Simulation summary

According to r2SCAN+U, NiTi(PO4)2 in P21/c has a volume expansion upon Li insertion of 1.9 %, an average open-circuit voltage (OCV) for Li insertion of 2.76 V, an energy of the Li-filled structure relative to competing phases of 54 meV per atom, a lithium uptake in atoms per formula unit of 0.5 and a mean binding energy of lithium atoms in the host's interstices of 2.76 eV.

At the HSE06+D3 level, AuInS₂ in P4₂/m shows a ΔHf of -0.34 eV per atom.

At the r²SCAN level, In₂TiO₃ in Pnma shows a theoretical energy band gap of 1.31 eV.

At the r²SCAN level, CsPd₄Ge₂Si in P4/mmm shows a ΔHf of -0.42 eV per atom.

According to r2SCAN+rVV10, a Tl₃ScIn₂Se₆(101̄) slab in C2/m has a surface energy σ of 0.38 J m⁻².

According to r2SCAN+rVV10, ordered Mg₀.₁₂₅Zn₀.₈₇₅Se in F4̄3m has a net magnetization of 0.00 Bohr magnetons per atom.

At the r2SCAN+D4 level, Ta7S in P4/nmm shows a shear elastic modulus of 65 GPa and an elastic modulus (E) of 165 GPa.

At the r²SCAN level, a neutral vacant sulfur site (Va(S)) in Ca₁₀As₂S₇ in C2/m (S-rich) shows a formation enthalpy of 5.27 eV.

At the r2SCAN+rVV10 level, VO₂F in P2/c shows an atomic volume of 14.8 Å³/atom.

At the r²SCAN level, an YZrRh₂(013) slab in Amm2 shows a surface energy σ of 1.53 J m⁻².

At the r²SCAN level, the (010) surface of Cu3Mg2SbO6 in C2/m shows an IP of 4.07 eV.

At the r2SCANh level, Mg₁₆Hf₁₆PN₃₁ in Fmm2 shows a ΔHf of -1.63 eV per atom.